Computed values

According to G0W0@ωB97X-D3(BJ)//ωB97X-D3(BJ), gaseous PhNMe2 (name: N,N-dimethylaniline) (remark: not checked against measurements) has an IE of occupied level 18, numbered from the top with degenerate levels merged of 21.2 eV, an IE of occupied level 19, numbered from the top with degenerate levels merged of 23.2 eV, an IE of occupied level 20, numbered from the top with degenerate levels merged of 23.5 eV, an IE of occupied level 21, numbered from the top with degenerate levels merged of 25.9 eV and an IE of occupied level 22, numbered from the top with degenerate levels merged of 29.0 eV.